Computed values

| Formula | Space group | Functional | Remark | Result |
|---|---|---|---|---|
| Ti3CN2 | I4/mmm, tetragonal | LDA | doubtful: it includes the strain energy of another functional's geometry | ΔEf -1.97 eV/atom |
| InGaNSb | Pmm2 | PBE | - | DOS within ~0.2 eV of EF 0.280 states/eV per atom; average vF 7.577 10⁵ m/s |